r2SCAN run on NbAl3 (I4/mmm), one F atom captured by the Al monovacancy, minimum-energy V_Al site, local environment of F: 1 Al, 2 Nb finished: QTAIM atomic charge q(F) = -0.93 e, V_Bader(F) = 10.6 Å^3
r2SCAN on r2SCAN+rVV10 geometries run on a-Si3N4 with 4.3 NH2/nm² and 4.3 NH/nm², F atom (bonded to Hf; accepting an H bond from N; F-Hf 1.98 Å; one of 3 alike) of intact adsorbed HfF4, θ = 0.86 nm⁻² (remark: one small patch, and a learned potential made the glass; the surface is metastable, as it has a lower form) finished: ground-state partial charge on F from Bader analysis = -0.76 e, Bader charge of F with the core hole (hole charge included) = 0.01 e, screening electrons gained by the adsorbate with the core hole (Bader count, which overstates charge transfer) = 0.12, difference between the highest and lowest initial-state F 1s shifts of like atoms = 0.20 eV
r2SCAN on r2SCAN+rVV10 geometries run on adsorbate-free (111) surface of CoSi2 with Si/Co/Si as its top three atomic layers, F atom (in F5W; bonded to W; one of 3 alike) of reacted WF6 (split into F5W (on Co and Si) and F (on Si)), θ = 0.91 nm⁻² (remark: other products may be lower) finished: ground-state partial charge on F from Bader analysis = -0.58 e, Bader charge of F with the core hole (hole charge included) = 0.03 e, screening electrons gained by the adsorbate with the core hole (Bader count, which overstates charge transfer) = 0.80
r2SCAN run on InGaZnO4 (P2/m), interstitial F atom paired with an interstitial F atom, Ga and Zn ordered in rows, charge -2, on the O site with 2 Ga at 1.90 Å and 2 Zn at 1.99 to 2.34 Å, atom: F with 1 Ga at 1.87 Å, 2 Zn at 1.99 to 2.18 Å and 2 O at 2.37 to 2.42 Å, part of the defect finished: ground-state q_Bader(F) = -0.80 e
r2SCAN on r2SCAN+rVV10 geometries run on amorphous Al2O3 with 7.2 OH per nm², F atom (bonded to Hf, and to Al of the surface) of intact adsorbed HfF4, coverage 0.90 per nm² (remark: one small patch, and a learned potential made the glass; the surface is metastable, as it has a lower form; a bond of the surface opens) finished: ground-state partial charge on F from Bader analysis = -0.83 e, Bader charge of F with the core hole (hole charge included) = -0.02 e, screening electrons gained by the adsorbate with the core hole (Bader count, which overstates charge transfer) = 0.15
r2SCAN on r2SCAN+rVV10 geometries run on hydroxylated α-cristobalite SiO2(101) (single silanols, 4.9 OH/nm²), F atom (bonded to Al) of intact adsorbed AlF3, θ = 0.61 nm⁻² finished: ground-state partial charge on F from Bader analysis = -0.84 e, Bader charge of F with the core hole (hole charge included) = 0.03 e, screening electrons gained by the adsorbate with the core hole (Bader count, which overstates charge transfer) = 0.07
r2SCAN on r2SCAN+rVV10 geometries run on bare (-111) surface of monoclinic HfO2, F atom (in F5W; bonded to W, and to Hf of the surface; one of 2 alike) of reacted WF6 (split into F5W (on Hf and O) and F (on Hf)), θ = 0.76 nm⁻² (remark: other products may be lower) finished: ground-state partial charge on F from Bader analysis = -0.73 e, Bader charge of F with the core hole (hole charge included) = -0.03 e, screening electrons gained by the adsorbate with the core hole (Bader count, which overstates charge transfer) = 0.22, difference between the highest and lowest initial-state F 1s shifts of like atoms = 0.24 eV
r2SCAN on r2SCAN+rVV10 geometries run on Mo(110), with half a layer of O in threefold hollows (2×1), F atom (bonded to 2 Mo of the surface; F-surface Mo 2.08 to 2.20 Å) of reacted NF3 (split into N (on Mo) and 3 × F (on Mo)), coverage 0.89 per nm² (remark: other products may be lower) finished: ground-state partial charge on F from Bader analysis = -0.69 e, Bader charge of F with the core hole (hole charge included) = -0.03 e, screening electrons gained by the adsorbate with the core hole (Bader count, which overstates charge transfer) = 0.42
r2SCAN run on Mo3Al (Pm-3n), F trapped at a vacancy of Mo, F next to 1 Al and 2 Mo finished: QTAIM atomic charge q(F) = -0.88 e, V_Bader(F) = 9.8 Å^3
r2SCAN run on HfZrO4 (Pc), F incorporated on the O sublattice paired with N incorporated on the O sublattice, polar orthorhombic phase, Hf and Zr in alternate (001) planes, charge -2, on the O site with 2 Zr at 2.04 to 2.16 Å and 1 Hf at 2.13 Å and the O site with 2 Hf at 2.12 to 2.24 Å and 2 Zr at 2.15 to 2.26 Å, atom: F with 2 Zr at 2.23 to 2.28 Å, 1 Hf at 2.24 Å, 6 O at 2.49 to 2.83 Å and 1 N at 2.83 Å, part of the defect finished: ground-state q_Bader(F) = -0.82 e
r2SCAN run on rutile SnO2, F incorporated on the O sublattice paired with an O vacancy, charge +1, atom: F with 3 Sn at 2.07 to 2.27 Å, part of the defect finished: ground-state q_Bader(F) = -0.79 e
r2SCAN on r2SCAN+rVV10 geometries run on pristine tungsten (110) substrate, F atom (bonded to 2 W of the surface; one of 2 alike) of reacted XeF2 (split into Xe (on W) and 2 × F (on W)), θ = 0.88 nm⁻² (remark: other products may be lower) finished: ground-state partial charge on F from Bader analysis = -0.72 e, Bader charge of F with the core hole (hole charge included) = -0.06 e, screening electrons gained by the adsorbate with the core hole (Bader count, which overstates charge transfer) = 0.35
r2SCAN on r2SCAN+rVV10 geometries run on Ru(0001)-(1×1)-H with H in all fcc hollows, F atom (bonded to 3 Ru of the surface) of reacted XeF2 (split into Xe (with no bond to the surface), F (on Ru) and HF (with H from the slab, with no bond to the surface)), θ = 0.99 nm⁻² (remark: other products may be lower) finished: ground-state partial charge on F from Bader analysis = -0.64 e, Bader charge of F with the core hole (hole charge included) = -0.05 e, screening electrons gained by the adsorbate with the core hole (Bader count, which overstates charge transfer) = 0.42
r2SCAN on r2SCAN+rVV10 geometries run on Cl-terminated Si(100)-(2×1) (one Cl per dimer atom), F atom (bonded to Si of the surface; F-surface Si 1.60 Å) of reacted F2 (split into 2 × F (on Si)), θ = 0.85 nm⁻² (remark: other products may be lower) finished: ground-state partial charge on F from Bader analysis = -0.84 e, Bader charge of F with the core hole (hole charge included) = -0.04 e, screening electrons gained by the adsorbate with the core hole (Bader count, which overstates charge transfer) = 0.21
r2SCAN on r2SCAN+rVV10 geometries run on bare NiAl (110) substrate, F atom (bonded to Al of the surface) of reacted hexafluorobutadiene (split into 2 × F (on Al) and C4F4 (on Al and Ni)), θ = 1.08 nm⁻² (remark: other products may be lower) finished: ground-state partial charge on F from Bader analysis = -0.86 e, Bader charge of F with the core hole (hole charge included) = -0.07 e, screening electrons gained by the adsorbate with the core hole (Bader count, which overstates charge transfer) = 0.31
r2SCAN on r2SCAN+rVV10 geometries run on H-terminated Si0.5Ge0.5(100)-(2×1) (one H per dimer atom), F atom (in C2H2F3O2; bonded to C; one of 3 alike) of reacted CF3COOH (turned into C2H2F3O2 (with H from the slab, on Si)), θ = 0.82 nm⁻² (remark: one random arrangement of the alloy; other products may be lower) finished: ground-state partial charge on F from Bader analysis = -0.66 e, Bader charge of F with the core hole (hole charge included) = 0.08 e, screening electrons gained by the adsorbate with the core hole (Bader count, which overstates charge transfer) = 0.10, difference between the highest and lowest initial-state F 1s shifts of like atoms = 0.06 eV
r2SCAN run on Cu (Fm-3m), interstitial F at the coherent twin boundary on (111) finished: fluorine Bader net charge at the most energetically favourable site within the fault = -0.80 e, d_NN(F), lowest-energy fault site = 2.026 Å, Bader charge of F far from the fault = -0.76 e, F nearest-neighbour distance far from the fault plane = 1.918 Å, relaxation volume far from the fault = 16.3 Å^3
r2SCAN on r2SCAN+rVV10 geometries run on bare RuAl(110), F atom (bonded to Al and Ru of the surface; one of 2 alike) of reacted F2 (split into 2 × F (on Al and Ru)), coverage 1.00 per nm² (remark: other products may be lower) finished: ground-state partial charge on F from Bader analysis = -0.83 e, Bader charge of F with the core hole (hole charge included) = -0.11 e, screening electrons gained by the adsorbate with the core hole (Bader count, which overstates charge transfer) = 0.30
r2SCAN on r2SCAN+rVV10 geometries run on bare MgO (100) substrate, F atom (bonded to W, and to Mg of the surface; one of 4 alike) of intact adsorbed WF6, θ = 0.71 nm⁻² (remark: a bond of the surface opens; less sure, as electrons probably drifted into a level that the hole pulls down) finished: Bader charge of F with the core hole (hole charge included) = 0.00 e, screening electrons gained by the adsorbate with the core hole (Bader count, which overstates charge transfer) = 0.23
r2SCAN run on an extra F atom in amorphous TiN, in one cell, at the most stable site, with nearby atoms Ti 2.06, Ti 2.12, Ti 2.20 Å away (remark: a learned potential made the glass) finished: Bader charge Q_B of fluorine = -0.82 e, approximate partial volume of F = 5.3 Å^3, Δr_max over all host atoms (found for Ti) = 1.15 Å
r2SCAN run on c-In2O3, F incorporated on the O sublattice paired with an In vacancy, charge -2, on the In site with 6 O at 2.18 Å, atom: F with 3 In at 2.15 to 2.35 Å and 2 O at 2.71 Å, part of the defect finished: ground-state q_Bader(F) = -0.79 e
r2SCAN on r2SCAN+rVV10 geometries run on gaseous hexafluoroacetylacetone (enol) (Hhfac), F atom (bonded to C; F-C 1.35 Å; one of 3 alike), one molecule in free space finished: ground-state partial charge on F from Bader analysis = -0.65 e, Bader charge of F with the core hole (hole charge included) = 0.08 e
r2SCAN run on fluorite CaF2, native F interstitial, charge -1, atom: F with 8 F at 2.50 to 2.51 Å and 6 Ca at 2.59 Å, part of the defect finished: ground-state q_Bader(F) = -0.84 e, change in F Bader charge relative to the perfect crystal = 0.01 e
r2SCAN run on Al3Sc (Pm-3m), one F atom captured by the Al monovacancy, F with 1 Al and 2 Sc neighbors finished: QTAIM atomic charge q(F) = -0.97 e, V_Bader(F) = 12.0 Å^3
r2SCAN on r2SCAN+rVV10 geometries run on bare C54-TiSi2(001), F atom (in C4F5; bonded to C; F-C 1.36 Å; one of 4 alike) of reacted octafluorocyclobutane (split into F (on Ti), C4F5 (on Ti) and 2 × F (on Si and Ti)), coverage 0.64 per nm² (remark: the thin slab distorts; the surface is metastable, as it has a lower form; other products may be lower) finished: ground-state partial charge on F from Bader analysis = -0.68 e, Bader charge of F with the core hole (hole charge included) = 0.04 e, screening electrons gained by the adsorbate with the core hole (Bader count, which overstates charge transfer) = 0.37, difference between the highest and lowest initial-state F 1s shifts of like atoms = 0.15 eV
r2SCAN on r2SCAN+rVV10 geometries run on pristine rhodium (111) substrate, F atom (bonded to C; F-C 1.35 Å; one of 4 alike) of intact adsorbed hexafluorobutadiene, θ = 1.01 nm⁻² finished: ground-state partial charge on F from Bader analysis = -0.65 e, Bader charge of F with the core hole (hole charge included) = 0.03 e, screening electrons gained by the adsorbate with the core hole (Bader count, which overstates charge transfer) = 0.73, difference between the highest and lowest initial-state F 1s shifts of like atoms = 0.28 eV
r2SCAN on r2SCAN+rVV10 geometries run on bare TiN (100) substrate, F atom (bonded to C; one of 6 alike) of intact adsorbed hexafluoroacetylacetone (enol), θ = 0.86 nm⁻² (remark: at best metastable, as a reacted form is lower) finished: ground-state partial charge on F from Bader analysis = -0.68 e, Bader charge of F with the core hole (hole charge included) = 0.02 e, screening electrons gained by the adsorbate with the core hole (Bader count, which overstates charge transfer) = 0.36, difference between the highest and lowest initial-state F 1s shifts of like atoms = 0.51 eV
r2SCAN run on wurtzite GaN, interstitial F atom paired with an interstitial F atom, charge -2, atom: F with 5 Ga at 1.91 to 2.45 Å, 4 N at 2.42 to 2.46 Å and 1 F at 2.46 Å, part of the defect finished: ground-state q_Bader(F) = -0.84 e
r2SCAN run on added fluorine atom in amorphous W2N, in one cell, at the highest saddle of the easiest endless path, with nearby atoms W 2.07, N 2.24, N 2.27, N 2.35, W 2.49 Å away (remark: a learned potential made the glass) finished: Bader charge Q_B of fluorine = -0.73 e, approximate partial volume of F = 8.6 Å^3, Δr_max over all host atoms (found for N) = 1.10 Å
r2SCAN on r2SCAN+rVV10 geometries run on clean NiSi(010) (Pnma setting, b the shortest axis), F atom (bonded to Mo; 4.3 Å above the adsorbate-free surface's top heavy atom; one of 2 alike) of intact adsorbed MoF6, θ = 0.89 nm⁻² (remark: the thin slab distorts; the surface is metastable, as it has a lower form; partly dissociated, with a bond stretched by over 18%; at best metastable, as a reacted form is lower) finished: ground-state partial charge on F from Bader analysis = -0.60 e, difference between the highest and lowest initial-state F 1s shifts of like atoms = 0.05 eV
r2SCAN on r2SCAN+rVV10 geometries run on rutile TiO2 (110) surface after fluorination (5.2 × 10¹⁴ terminal and 5.2 × 10¹⁴ bridging F atoms/cm²), surface F atom (bonded to 2 Ti; 0.6 Å below the surface's top heavy atom; one of 6 alike) (remark: one of several forms of this termination; the surface is metastable, as it has a lower form) finished: ground-state partial charge on F from Bader analysis = -0.68 e, Bader charge of F with the core hole (hole charge included) = 0.01 e
r2SCAN on r2SCAN+rVV10 geometries run on gaseous silicon difluoride (SiF2), F atom (bonded to Si; one of 2 alike), one molecule in free space finished: ground-state partial charge on F from Bader analysis = -0.85 e, Bader charge of F with the core hole (hole charge included) = -0.03 e